According to LDA + Kubo-Greenwood on PBEsol geometries, O atoms dispersed at random in the lattice interstices of titanium silicide (TiSi) [#62] (N_defects/N_sites = 3.1/100, static ions, directional average) (remark: not checked against measurements; may be somewhat high, as the method gives the perfect crystal a resistivity too; the host has few or slow carriers, so it may be off severalfold) has an electrical resistivity in the T → 0 limit of 128 uOhm cm and a residual resistivity per unit defect concentration of 41 μΩ cm per % of sites.
At the PBEsol + Kubo-Greenwood level, Ti randomly substituted for Si in titanium silicide (TiSi2) [#63] (6.1 defects per 100 lattice sites, i.e. 9% of the Si sublattice, static lattice, directionally averaged) (remark: not checked against measurements) shows an electrical resistivity in the T → 0 limit of 185 uOhm cm and a residual resistivity per unit defect concentration of 31 μΩ cm per % of sites.
According to PBEsol + Kubo-Greenwood, amorphous Mo48Si12C40 (melt-quenched, atoms at rest) (remark: the same calculation in r2SCAN missed its lab check on glasses; some light atoms bonded to each other; a learned potential made the glass) has a residual (temperature-independent) part of the resistivity of 183 uOhm cm.
At the r2SCAN + Kubo-Greenwood on PBEsol geometries level, random vacancies on the Ta sublattice of tantalum nitride (TaN) [#225] (2.9 defects per 100 lattice sites, i.e. 6% of the Ta sublattice, static lattice, directionally averaged) (remark: not checked against measurements; over 15% unsure, as the sampled cells differ; may be somewhat high, as the method gives the perfect crystal a resistivity too; the perfect host distorts too; part may come from the host's own distortion) shows an electrical resistivity in the T → 0 limit of 67.8 uOhm cm and a residual resistivity per unit defect concentration of 24 μΩ cm per % of sites.
According to r2SCAN + Kubo-Greenwood on PBEsol geometries, Al randomly substituted for Os in Os-Al compound Os2Al3 [#139] (6.0 defects per 100 lattice sites, i.e. 15% of the Os sublattice, static lattice, directionally averaged) (remark: not checked against measurements; spin-orbit coupling, which is left out, would probably raise it) has an electrical resistivity in the T → 0 limit of 236 uOhm cm and a residual resistivity per unit defect concentration of 39 μΩ cm per % of sites.
According to r2SCAN + Kubo-Greenwood on PBEsol geometries, randomly placed C atoms on Si sites in NiSi [Pnma] (3.1 per 100 lattice sites, or 6% of the Si sites, atoms at rest, averaged over directions) (remark: not checked against measurements) has an electrical resistivity in the T → 0 limit of 25.5 uOhm cm and a residual resistivity per unit defect concentration of 8.2 μΩ cm per % of sites.
At the r2SCAN + Kubo-Greenwood on PBEsol geometries level, a-Mo80N20 (simulated melt quench, clamped nuclei) (remark: this method missed its lab check on glasses; a learned potential made the glass) shows a residual (temperature-independent) part of the resistivity of 126 uOhm cm.
According to PBEsol + Kubo-Greenwood, H atoms dispersed at random in the lattice interstices of Al-Sc compound Al3Sc [#221] (2.9 per 100 host sites, initial site from a DFT search, static lattice, directionally averaged) (remark: not checked against measurements; the extrapolation to zero broadening is over 20% unsure; the interstitials may not be on their most stable site; another site could change it twofold or more) has an electrical resistivity in the T → 0 limit of 5.6 uOhm cm and a residual resistivity per unit defect concentration of 1.9 μΩ cm per % of sites.
According to LDA + Kubo-Greenwood on PBEsol geometries, antisite mixing between the sublattices of Cu-Al compound CuAl2 [#140] (direction-averaged, atomic motion neglected, long-range order 0.89, ordered limit 1, random limit 0) (remark: not checked against measurements) has an electrical resistivity in the T → 0 limit of 7.0 uOhm cm.
At the PBEsol + Kubo-Greenwood level, randomly placed interstitial C atoms in NiSi2 [Fm-3m] (5.8 per 100 lattice sites, atoms at rest, averaged over directions) (remark: not checked against measurements; many defects may have changed form on relaxing; not fully relaxed) shows an electrical resistivity in the T → 0 limit of 114 uOhm cm and a residual resistivity per unit defect concentration of 20 μΩ cm per % of sites.
According to LDA + Kubo-Greenwood on PBEsol geometries, O randomly substituted for C in tungsten carbide (WC) [#187] (5.9 defects per 100 lattice sites, i.e. 12% of the C sublattice, static lattice, directionally averaged) (remark: not checked against measurements; over 15% unsure, as the sampled cells differ) has an electrical resistivity in the T → 0 limit of 16.8 uOhm cm and a residual resistivity per unit defect concentration of 2.9 μΩ cm per % of sites.
At the r2SCAN + Kubo-Greenwood on PBEsol geometries level, Al randomly substituted for Ir in Ir-Al compound IrAl [#221] (11.8 defects per 100 lattice sites, i.e. 24% of the Ir sublattice, static lattice, directionally averaged) (remark: not checked against measurements; spin-orbit coupling, which is left out, would probably raise it; a cell changed shape, which a film might not allow) shows an electrical resistivity in the T → 0 limit of 92.8 uOhm cm and a residual resistivity per unit defect concentration of 7.9 μΩ cm per % of sites.
At the r2SCAN + Kubo-Greenwood on PBEsol geometries level, random vacancies on the Al sublattice of Ti-Al compound TiAl [#123] (2.9 defects per 100 lattice sites, i.e. 6% of the Al sublattice, static lattice, directionally averaged) (remark: not checked against measurements; the extrapolation to zero broadening is over 20% unsure) shows an electrical resistivity in the T → 0 limit of 26.1 uOhm cm and a residual resistivity per unit defect concentration of 8.9 μΩ cm per % of sites.
At the LDA + Kubo-Greenwood on PBEsol geometries level, randomly placed C vacancies in TaC [Fm-3m] (5.8 per 100 lattice sites, or 12% of the C sites, atoms at rest, averaged over directions) (remark: not checked against measurements) shows an electrical resistivity in the T → 0 limit of 79.8 uOhm cm and a residual resistivity per unit defect concentration of 14 μΩ cm per % of sites.
According to r2SCAN + Kubo-Greenwood on PBEsol geometries, random vacancies on the Pd sublattice of Pd-Al compound Pd2Al3 [#164] (6.0 defects per 100 lattice sites, i.e. 15% of the Pd sublattice, static lattice, directionally averaged) (remark: not checked against measurements; over 15% unsure, as the sampled cells differ) has an electrical resistivity in the T → 0 limit of 27.9 uOhm cm and a residual resistivity per unit defect concentration of 4.6 μΩ cm per % of sites.
According to LDA + Kubo-Greenwood on PBEsol geometries, antisite mixing between the sublattices of Ru-Al compound Ru2Al3 [#139] (direction-averaged, atomic motion neglected, long-range order 0.90, ordered limit 1, random limit 0) (remark: not checked against measurements; run without spin, though such a defect may be magnetic) has an electrical resistivity in the T → 0 limit of 200 uOhm cm.
According to PBEsol + Kubo-Greenwood, antisite mixing between the sublattices of Ni-Al compound Ni2Al3 [#164] (direction-averaged, atomic motion neglected, long-range order 0.75, ordered limit 1, random limit 0) (remark: not checked against measurements) has an electrical resistivity in the T → 0 limit of 65.9 uOhm cm.
At the r2SCAN + Kubo-Greenwood on PBEsol geometries level, N atoms dispersed at random in the lattice interstices of molybdenum silicide (MoSi2) [#139] (N_defects/N_sites = 5.8/100, static ions, directional average) (remark: not checked against measurements; the extrapolation to zero broadening is over 20% unsure; the cells have too few levels near the Fermi level for a sure extrapolation; the true value may be far higher, owing to localization; the host has few or slow carriers, so it may be off severalfold) shows an electrical resistivity in the T → 0 limit of 480 uOhm cm and a residual resistivity per unit defect concentration of 82 μΩ cm per % of sites.
At the PBEsol + Kubo-Greenwood level, N atoms dispersed at random in the lattice interstices of W [#229] (N_defects/N_sites = 12.0/100, static ions, directional average) (remark: not checked against measurements; spin-orbit coupling, which is left out, would probably raise it) shows an electrical resistivity in the T → 0 limit of 63.0 uOhm cm and a residual resistivity per unit defect concentration of 5.2 μΩ cm per % of sites.
According to PBEsol + Kubo-Greenwood, random vacancies on the Al sublattice of Mo-Al compound Mo3Al [#223] (6.2 defects per 100 lattice sites, i.e. 25% of the Al sublattice, static lattice, directionally averaged) (remark: not checked against measurements) has an electrical resistivity in the T → 0 limit of 79.7 uOhm cm and a residual resistivity per unit defect concentration of 13 μΩ cm per % of sites.
According to LDA + Kubo-Greenwood on PBEsol geometries, amorphous Ta2N (melt-quenched, atoms at rest) (remark: the same calculation in r2SCAN missed its lab check on glasses; a learned potential made the glass) has a residual (temperature-independent) part of the resistivity of 198 uOhm cm.
At the PBEsol + Kubo-Greenwood level, antisite mixing between the sublattices of vanadium silicide (VSi2) [#180] (direction-averaged, atomic motion neglected, long-range order 0.50, ordered limit 1, random limit 0) (remark: not checked against measurements; the host has few or slow carriers, so it may be off severalfold; the lattice partly rebuilt itself on relaxing; a cell changed shape, which a film might not allow) shows an electrical resistivity in the T → 0 limit of 196 uOhm cm.
According to r2SCAN + Kubo-Greenwood on PBEsol geometries, a-Ta2Si (simulated melt quench, clamped nuclei) (remark: this method missed its lab check on glasses; a learned potential made the glass) has a residual (temperature-independent) part of the resistivity of 184 uOhm cm.
According to r2SCAN + Kubo-Greenwood on PBEsol geometries, randomly placed Al atoms on Ru sites in RuAl [Pm-3m] (11.8 per 100 lattice sites, or 24% of the Ru sites, atoms at rest, averaged over directions) (remark: not checked against measurements) has an electrical resistivity in the T → 0 limit of 124 uOhm cm and a residual resistivity per unit defect concentration of 11 μΩ cm per % of sites.